Formula & Symmetry & Case & Functional & Remark & Result \\
\hline
Sr3InO & Pm-3m & - & BEEF-vdW & - & near-Fermi-level density of states (DOS, window half-width ≈ 0.2 eV) 0.891 states/eV per atom \\
YTe (yttrium monotelluride) & P4/nmm & - & hybrid DFT (HSE06) & - & near-Fermi-level density of states (DOS, window half-width ≈ 0.2 eV) 0.425 states/eV per atom; Fermi-surface average of v$_{F}$ 6.291 10⁵ m/s \\
BaSrMg & Imma & on the lattice of BaCaMg & DFT (PBEsol) & - & near-Fermi-level density of states (DOS, window half-width ≈ 0.2 eV) 1.351 states/eV per atom; direction-averaged Drude plasma frequency 2.465 eV; orientation-averaged ρλ product 22.44 10⁻¹⁶ Ω m² \\
Lu$_{2}$Ir$_{3}$Ga & R-3m & - & r²SCAN+rVV10 & - & near-Fermi-level density of states (DOS, window half-width ≈ 0.2 eV) 0.536 states/eV per atom \\
Y$_{2}$RuNiZn & Imm2 & -2% biaxial strain in the (001) plane & r²SCAN+rVV10 & - & near-Fermi-level density of states (DOS, window half-width ≈ 0.2 eV) 0.570 states/eV per atom; strain energy per atom 7.404 meV/atom; mean biaxial stress (tension positive) -3.353 GPa \\
MgAg2SbS4 & I-42m & on the lattice of MgCu2SbS4 & DFT (LDA) & - & near-Fermi-level density of states (DOS, window half-width ≈ 0.2 eV) 0.323 states/eV per atom \\
TiRuRh2 & P4/mmm & - & hybrid DFT (HSE06) & - & near-Fermi-level density of states (DOS, window half-width ≈ 0.2 eV) 0.772 states/eV per atom; Fermi-surface average of v$_{F}$ 4.905 10⁵ m/s; G$_{Hill}$ 136.4 GPa; Hill-averaged Young's modulus 350.0 GPa; elastic constant C$_{11}$ 376.7 GPa; elastic constant C$_{12}$ 233.2 GPa \\
Sc$_{2}$CdGa & Fm-3m & - & hybrid DFT (HSE06) & - & near-Fermi-level density of states (DOS, window half-width ≈ 0.2 eV) 0.520 states/eV per atom; Fermi-surface average of v$_{F}$ 4.369 10⁵ m/s \\
Ca$_{3}$Al$_{4}$Sn$_{2}$ & P-62m & - & DFT (PBEsol) & doubtful & near-Fermi-level density of states (DOS, window half-width ≈ 0.2 eV) 0.316 states/eV per atom \\
Ba2SrCd2 & P-3m1 & - & DFT (r2SCAN) & - & near-Fermi-level density of states (DOS, window half-width ≈ 0.2 eV) 1.126 states/eV per atom; direction-averaged Drude plasma frequency 2.769 eV; ω$_{p}$ (basal plane) 2.461 eV; ħω_p,c 3.301 eV; orientation-averaged ρλ product 22.79 10⁻¹⁶ Ω m²; in-plane ρλ product 27.28 10⁻¹⁶ Ω m² \\
Mo$_{2}$RuNi & I4/mmm & - & BLYP & - & near-Fermi-level density of states (DOS, window half-width ≈ 0.2 eV) 0.614 states/eV per atom; Fermi-surface average of v$_{F}$ 5.804 10⁵ m/s; E − E(P4/mmm) 10.41 meV/atom \\
ordered Ba$_{0.5}$Sr$_{0.5}$AgZn & P-3m1 & - & MS-B86bl & doubtful & near-Fermi-level density of states (DOS, window half-width ≈ 0.2 eV) 0.630 states/eV per atom \\